Computed values

diamond-cubic Ge (Fd-3m), Mo on Ge's site
functional: r2SCAN with HSE06 band edges
remark: a charge may not be stable; a further charge may be stable; this method missed its lab check
highest stable charge: 0.00 e
lowest stable charge: -1 e

zinc-blende GaAs, B substitutional on As
functional: HSE06 hybrid DFT
remark: a further charge may be stable
highest stable charge: 0.00 e
lowest stable charge: -2 e

YAl3N4 (Cm), Fe substitutional on Y, alloy with ordered site occupancies
functional: DD-RSH-CAM
remark: a charge may not be stable; the carriers may be the host's own; a further charge may be stable; this method missed its lab check
highest stable charge: 3 e

wurtzite GaN (P63mc), vanadium (V, which isn't a vacancy) on Ga's site
functional: HSE06 hybrid DFT
remark: a further charge may be stable; this method missed its lab check
highest stable charge: 2 e
lowest stable charge: 0.00 e